Computed values

| Compound | Theory | Remark | Result |
|---|---|---|---|
| a-BCaSiAlOx (B:Ca:Si:Al = 57:18:16:9) | r2SCAN with HSE06's shift | a learned potential made the glass | calculated E_Tauc 6.972 eV; RI at 633 nm 1.551 |
| a-Zr-La-Mg-Hf-O-N (cation ratio Zr:La:Mg:Hf = 34:31:24:11, N/(N+O) = 0.12) | r2SCAN with HSE06's shift | a learned potential made the glass | calculated E_Tauc 4.178 eV; RI at 633 nm 2.126 |
| amorphous Ge30Sn9Te61 | r2SCAN with HSE06's shift | a learned potential made the glass; this method failed a lab check: Tauc gap, between like materials | calculated E_Tauc 0.272 eV |
| amorphous Si48Se52 | r2SCAN with HSE06's shift | a learned potential made the glass; this method failed a lab check: Tauc gap, between like materials | calculated E_Tauc 2.044 eV |
| amorphous Ti60Nb26Hf14 oxide | r2SCAN with HSE06's shift | a learned potential made the glass | calculated E_Tauc 4.044 eV; RI at 633 nm 2.329 |
| a-AlCaOx (Al:Ca = 60:40) | r2SCAN with HSE06's shift | a learned potential made the glass | calculated E_Tauc 5.390 eV; RI at 633 nm 1.685 |
| a-AlZrSiLiOx (Al:Zr:Si:Li = 73:10:9:8) | r2SCAN with HSE06's shift | a learned potential made the glass | calculated E_Tauc 5.785 eV; RI at 633 nm 1.719 |
| amorphous aluminum titanium oxide (Ti/(Al+Ti) = 0.12) | r2SCAN with HSE06's shift | a learned potential made the glass | calculated E_Tauc 4.307 eV; RI at 633 nm 1.775 |
| amorphous titanium lanthanum oxide (La/(Ti+La) = 0.08) | r2SCAN with HSE06's shift | a learned potential made the glass | calculated E_Tauc 4.052 eV; RI at 633 nm 2.396 |
| amorphous Ta52Y48 oxide | r2SCAN with HSE06's shift | a learned potential made the glass | calculated E_Tauc 5.045 eV; RI at 633 nm 2.054 |
| a-AlBaHfSrOx (Al:Ba:Hf:Sr = 53:22:13:12) | r2SCAN with HSE06's shift | a learned potential made the glass | calculated E_Tauc 5.410 eV; RI at 633 nm 1.764 |
| amorphous Ge17As8Se45Te30 | r2SCAN with HSE06's shift | a learned potential made the glass; this method failed a lab check: Tauc gap, between like materials | calculated E_Tauc 1.111 eV |
| amorphous Sn79In21 oxide | r2SCAN with HSE06's shift | a learned potential made the glass | calculated E_Tauc 2.129 eV; RI at 633 nm 2.102 |
| a-SiAlBLiOx (Si:Al:B:Li = 34:23:22:21) | r2SCAN with HSE06's shift | a learned potential made the glass | calculated E_Tauc 6.980 eV; RI at 633 nm 1.536 |
| amorphous hafnium tantalum silicon oxide (Ta/(Hf+Ta+Si) = 0.12, Si/(Hf+Ta+Si) = 0.09) | r2SCAN with HSE06's shift | a learned potential made the glass | calculated E_Tauc 5.183 eV; RI at 633 nm 2.061 |
| a-Si-Al-Zr-O-N (cation ratio Si:Al:Zr = 54:23:23, N/(N+O) = 0.09) | r2SCAN with HSE06's shift | a learned potential made the glass | calculated E_Tauc 4.964 eV; RI at 633 nm 1.731 |